Computed values

Within GGA-PBE, RuBC [P6$_{3}$mc, no. 186] is found to have a theoretical density of 7.920 g/cm3, a mean nearest-neighbour (NN) spacing of 1.798 Å, a unit-cell parameter a of 2.755 Å and a ⟨d⟩ from the Ru site to its 14 NNs of 2.516 Å.

Zr$_{3}$GeO$_{8}$ [Amm2, no. 38] was studied in GGA-PBEsol, where its theoretical density equals 6.016 g/cm3, its mean nearest-neighbour (NN) spacing equals 1.965 Å, its unit-cell parameter a equals 3.589 Å, its unit-cell parameter b equals 6.887 Å, its c equals 10.59 Å and its ⟨d⟩ from the Ge site to its 4 NNs equals 1.904 Å.

Within PBE+D3(BJ), Bi$_{5}$SbS$_{6}$ [P3m1, no. 156] is found to have a theoretical density of 7.116 g/cm3, a mean nearest-neighbour (NN) spacing of 2.815 Å, a unit-cell parameter a of 4.089 Å, a c of 21.90 Å and a S-site bond distance averaged over the first neighbor shell of 2.911 Å.

SnGeSi$_{2}$P$_{4}$ [I$\bar{4}$, no. 82] was studied in GGA-PBEsol, where its theoretical density equals 3.967 g/cm3, its mean nearest-neighbour (NN) spacing equals 2.353 Å, its unit-cell parameter a equals 6.319 Å, its c equals 7.786 Å and its ⟨d⟩ from the Sn site to its 4 NNs equals 2.745 Å.

Within rVV10, Ti$_{2}$SSe$_{2}$Te [P3m1, no. 156] is found to have a theoretical density of 4.848 g/cm3, a mean nearest-neighbour (NN) spacing of 2.591 Å, a unit-cell parameter a of 3.551 Å, a c of 12.97 Å and a Ti-site bond distance averaged over the first neighbor shell of 2.550 Å.

YSc2Al2N5 [R-3m] was studied in GGA-PBEsol, where its theoretical density equals 4.731 g/cm3, its mean nearest-neighbour (NN) spacing equals 2.171 Å, its unit-cell parameter a equals 3.122 Å, its c equals 37.77 Å and its ⟨d⟩ from the Al site to its 6 NNs equals 2.122 Å.

Within GGA-PBEsol, Cs$_{2}$Ag$_{2}$Br$_{3}$Cl$_{3}$ [Fmm2, no. 42] is found to have a theoretical density of 4.772 g/cm3, a unit-cell parameter a of 10.44 Å, a unit-cell parameter b of 10.60 Å and a c of 10.42 Å.

Within GGA-PBE, SrSnSe$_{3}$ [Pnma, no. 62] is found to have a theoretical density of 5.188 g/cm3, a mean nearest-neighbour (NN) spacing of 2.807 Å, a unit-cell parameter a of 7.623 Å, a unit-cell parameter b of 10.30 Å, a c of 7.229 Å and a ⟨d⟩ from the Se site to its 2 NNs of 2.754 Å.

Mo2PS2 [R-3m] was studied in PBE+D3(BJ), where its theoretical density equals 6.042 g/cm3, its mean nearest-neighbour (NN) spacing equals 2.402 Å, its unit-cell parameter a equals 3.120 Å, its c equals 28.07 Å and its ⟨d⟩ from the S site to its 3 NNs equals 2.366 Å.

BaHf2O6Sr [P4/mmm] was studied in GGA-PBEsol, where its theoretical density equals 8.044 g/cm3, its mean nearest-neighbour (NN) spacing equals 2.223 Å, its unit-cell parameter a equals 4.121 Å, its c equals 8.241 Å and its ⟨d⟩ from the Sr site to its 4 NNs equals 2.881 Å.

Within GGA-PBE, wurtzite AlSb is found to have a theoretical density of 4.083 g/cm3, a mean nearest-neighbour (NN) spacing of 2.696 Å, a unit-cell parameter a of 4.395 Å, a c of 7.232 Å and a ⟨d⟩ from the Al site to its 4 NNs of 2.698 Å. In the lab, AlSb (zincblende, F-43m) shows a density of 4.22 g/cm³.

Ge3C [P2/m] was studied in GGA-PBE, where its theoretical density equals 5.218 g/cm3, its mean nearest-neighbour (NN) spacing equals 2.035 Å, its unit-cell parameter a equals 6.067 Å, its unit-cell parameter b equals 3.661 Å, its c equals 6.590 Å and its β angle of the conventional unit cell equals 90.60 °.